Task: estimate the transition-state theory on rev-vdW-DF2//r²SCAN+rVV10 (no better than guessing on published processes) result for the initial uptake of methoxo(methyl)bis(methylcyclopentadienyl)hafnium with no inhibitor on bare NiAl(110) versus amorphous SiO2 with 4.1 OH per nm² (precursor at 10 Pa) (remark: this method missed its lab check on sticking probabilities; first steps on ideal surfaces, not a film's selectivity; one patch of a glass that a learned potential made; the reference surface relaxed to a lower form; the slab has a lower form; this approach missed its lab check on selectivity; uptake on NiAl(110) may be too high).
Answer: log10 of the uptake rate on NiAl(110) over that on SiO2 (150 °C) -6.6, log10 of the uptake rate on NiAl(110) over that on SiO2 (250 °C) -5.9 and log10 of the uptake rate on NiAl(110) over that on SiO2 (350 °C) -4.9